With WC, we obtain for Pt8SnGe (C2/m) a D(E) averaged from about 0.2 eV below to about 0.2 eV above EF of 0.549 states/eV per atom.
Calculations on TiPt2S2Se4 (P3m1) (-0.5% biaxial strain in the (0001) plane) with HSE06+D3(BJ) yield a D(E) averaged from about 0.2 eV below to about 0.2 eV above EF of 0.147 states/eV per atom, a strain-induced change in total energy of 0.571 meV atom⁻¹ and an average in-plane normal stress (+ tensile, − compressive) of -0.975 GPa.
With DFT-PBEsol, we obtain for Ti2Pd (P4/nmm) a D(E) averaged from about 0.2 eV below to about 0.2 eV above EF of 1.396 states/eV per atom, a polarization-averaged intraband plasma energy of 3.679 eV, a ħω_p,ab of 4.197 eV, a ρ × λ (directional average) of 9.553 10⁻¹⁶ Ω m², a ρ0λ within the basal plane of 7.263 10⁻¹⁶ Ω m² and a ρ0λ along c of 25.85 10⁻¹⁶ Ω m².
Calculations on Ti2Si (I4/mcm) with DFT-PBEsol yield a D(E) averaged from about 0.2 eV below to about 0.2 eV above EF of 0.510 states/eV per atom, a polarization-averaged intraband plasma energy of 3.132 eV, a ħω_p,ab of 2.635 eV, a c-axis unscreened plasma energy of 3.942 eV, a ρ × λ (directional average) of 18.80 10⁻¹⁶ Ω m² and a ρ0λ within the basal plane of 25.33 10⁻¹⁶ Ω m².
With DFT (LDA), we obtain for Mn6N (P-31m) a D(E) averaged from about 0.2 eV below to about 0.2 eV above EF of 1.035 states/eV per atom.
With vdW-DF3-opt1, we obtain for Zr3Te4 (R-3m) a D(E) averaged from about 0.2 eV below to about 0.2 eV above EF of 0.655 states/eV per atom.
Calculations on Cr2In (I4/mmm) with DFT-PBEsol yield a D(E) averaged from about 0.2 eV below to about 0.2 eV above EF of 0.910 states/eV per atom, an average band velocity magnitude at EF of 2.854 10⁵ m/s, a G_VRH of 88.56 GPa, a VRH-averaged elastic modulus E of 227.5 GPa, an elastic constant C11 of 312.0 GPa and an elastic constant C12 of 114.0 GPa.
Calculations on ZnNbSc2 (P4/mmm) (with the lattice vectors of Sc2ZrZn) with DFT-PBEsol yield a D(E) averaged from about 0.2 eV below to about 0.2 eV above EF of 0.963 states/eV per atom and an average band velocity magnitude at EF of 2.929 10⁵ m/s.
Calculations on Ni2CuGa (P4/mmm) (+2.25% shear strain between [110] and [001]) with r²SCAN+SOC yield a D(E) averaged from about 0.2 eV below to about 0.2 eV above EF of 0.315 states/eV per atom, a strain-induced change in total energy of 2.297 meV atom⁻¹ and a shearing stress (τ) of 2.875 GPa.
With DFT (LDA), we obtain for Sr2BaAl (P4mm) a D(E) averaged from about 0.2 eV below to about 0.2 eV above EF of 0.961 states/eV per atom and an average band velocity magnitude at EF of 2.657 10⁵ m/s.
Calculations on La2Pt4ZnAg3 (C222) (+1% biaxial strain in the (100) plane) with DFT-PBEsol yield a D(E) averaged from about 0.2 eV below to about 0.2 eV above EF of 0.369 states/eV per atom, a strain-induced change in total energy of 2.307 meV atom⁻¹ and an average in-plane normal stress (+ tensile, − compressive) of 1.843 GPa.
With DFT-PBEsol, we obtain for Ru2LaGe2 (I4/mmm) (with the lattice vectors of LaCo2Ge2) a D(E) averaged from about 0.2 eV below to about 0.2 eV above EF of 0.584 states/eV per atom.
Calculations on SnAg (I41/amd) with DFT-PBEsol yield a D(E) averaged from about 0.2 eV below to about 0.2 eV above EF of 0.357 states/eV per atom, an average band velocity magnitude at EF of 10.30 10⁵ m/s, a polarization-averaged intraband plasma energy of 7.205 eV, a ħω_p,ab of 6.978 eV, a c-axis unscreened plasma energy of 7.638 eV and a ρ × λ (directional average) of 10.50 10⁻¹⁶ Ω m².
With DFT-PBEsol, we obtain for InPt3C (Pm-3m) a D(E) averaged from about 0.2 eV below to about 0.2 eV above EF of 0.465 states/eV per atom.
Calculations on AlLa3O (P4/mmm) with DFT-PBEsol yield a D(E) averaged from about 0.2 eV below to about 0.2 eV above EF of 0.945 states/eV per atom, a G_VRH of 22.03 GPa, a VRH-averaged elastic modulus E of 59.31 GPa, an elastic constant C11 of 88.69 GPa, an elastic constant C12 of 39.38 GPa and an elastic constant C13 of 62.55 GPa.
Calculations on Ag3Pt (Pm-3m) (under uniaxial strain of +1% in the [001] direction) with WC yield a D(E) averaged from about 0.2 eV below to about 0.2 eV above EF of 0.333 states/eV per atom, an average band velocity magnitude at EF of 8.612 10⁵ m/s, a strain-induced change in total energy of 0.114 meV atom⁻¹ and a tension-positive uniaxial stress of 0.638 GPa.
With DFT-PBEsol, we obtain for Mo6NbTa (Amm2) a D(E) averaged from about 0.2 eV below to about 0.2 eV above EF of 0.510 states/eV per atom, a G_VRH of 119.8 GPa, a VRH-averaged elastic modulus E of 311.5 GPa, a Poisson's ratio from the Hill-averaged bulk and shear moduli of 0.301, a vL (polycrystal) of 6.138 km/s and an aggregate shear-wave velocity VS of 3.277 km/s.
With hybrid DFT (HSE06), we obtain for Ca3Ag2Si (P4/mmm) (on the lattice of Ca3Ag2Ga) a D(E) averaged from about 0.2 eV below to about 0.2 eV above EF of 0.416 states/eV per atom.
Calculations on NiYC2 (Amm2) with SG4 yield a D(E) averaged from about 0.2 eV below to about 0.2 eV above EF of 0.318 states/eV per atom and an average band velocity magnitude at EF of 3.523 10⁵ m/s.
Calculations on InZn2Ti3 (Cmmm) with SOGGA yield a D(E) averaged from about 0.2 eV below to about 0.2 eV above EF of 1.022 states/eV per atom and a highest spin magnetic moment among all atomic sites of 0.071 μB.
Calculations on Al2CuPd (P4/mmm) with DFT-PBEsol yield a D(E) averaged from about 0.2 eV below to about 0.2 eV above EF of 0.200 states/eV per atom, an average band velocity magnitude at EF of 11.40 10⁵ m/s, a G_VRH of 52.37 GPa, a VRH-averaged elastic modulus E of 141.0 GPa, an elastic constant C11 of 254.7 GPa and an elastic constant C12 of 61.43 GPa.
Calculations on Al2TiW5 (P-4m2) with DFT-PBEsol yield a D(E) averaged from about 0.2 eV below to about 0.2 eV above EF of 0.480 states/eV per atom, a G_VRH of 130.5 GPa, a VRH-averaged elastic modulus E of 331.8 GPa, an elastic constant C11 of 488.4 GPa, an elastic constant C12 of 117.1 GPa and an elastic constant C13 of 127.0 GPa.
Calculations on RuTi5 (Cmmm) (under uniaxial strain of +2% in the [100] direction) with optB86b-vdW yield a D(E) averaged from about 0.2 eV below to about 0.2 eV above EF of 1.289 states/eV per atom.
Calculations on PdV5 (Cmmm) (under uniaxial strain of -1.5% in the [001] direction) with MS-B86bl yield a D(E) averaged from about 0.2 eV below to about 0.2 eV above EF of 0.895 states/eV per atom.
Calculations on MoZrTi2N4 (P-6m2) with optB88-vdW yield a D(E) averaged from about 0.2 eV below to about 0.2 eV above EF of 0.802 states/eV per atom.
With AM05, we obtain for Ga3Co4Ge (P4/mmm) (under uniaxial strain of +1% in the [110] direction) a D(E) averaged from about 0.2 eV below to about 0.2 eV above EF of 0.611 states/eV per atom, a degree of spin polarisation around EF of 31.36 % and a highest spin magnetic moment among all atomic sites of 0.537 μB.
Calculations on ZnNaRb2F6 (Fm-3m) (with the lattice vectors of K2NaZnF6) with DFT-PBEsol (remark: doubtful: the average over energy may be far from the value at the Fermi level itself, and can even change the other way) yield a D(E) averaged from about 0.2 eV below to about 0.2 eV above EF of 0.838 states/eV per atom.
Calculations on Cu5Ag (Pmmm) with DFT (r2SCAN) yield a D(E) averaged from about 0.2 eV below to about 0.2 eV above EF of 0.278 states/eV per atom.
Calculations on Zn2CuTa (P4mm) with HSE12 yield a D(E) averaged from about 0.2 eV below to about 0.2 eV above EF of 0.290 states/eV per atom and an average band velocity magnitude at EF of 8.556 10⁵ m/s.
Calculations on InZnPtBa (R3m) with r²SCAN+SOC yield a D(E) averaged from about 0.2 eV below to about 0.2 eV above EF of 0.428 states/eV per atom and an average band velocity magnitude at EF of 5.105 10⁵ m/s.
Calculations on lanthanum trialuminide (Pm-3m) with hybrid DFT (HSE06) (remark: doubtful) yield a D(E) averaged from about 0.2 eV below to about 0.2 eV above EF of 0.359 states/eV per atom and an average band velocity magnitude at EF of 7.516 10⁵ m/s.
Calculations on YPd (Cmcm) with DFT (r2SCAN) yield a D(E) averaged from about 0.2 eV below to about 0.2 eV above EF of 0.651 states/eV per atom and an average band velocity magnitude at EF of 4.958 10⁵ m/s.